First-principles data

1. Hf2ZrV in Imm2: PBEsol (remark: doubtful: it includes the strain energy of another functional's geometry) formation enthalpy 0.1 eV per atom
2. Ba2La2Mn4O11 in Cmmm: PBE+U formation enthalpy -2.8 eV per atom
3. ZrTi7N8 in P2/m: PET-OMAD-S (machine-learned potential) formation enthalpy -1.9 eV per atom
4. GeS in P63mc: PET-OMAD-S (machine-learned potential) (remark: doubtful: it includes the strain energy of another functional's geometry) formation enthalpy -0.1 eV per atom [experiment: GeS (Pnma): formation enthalpy = -69 kJ/mol (298 K)]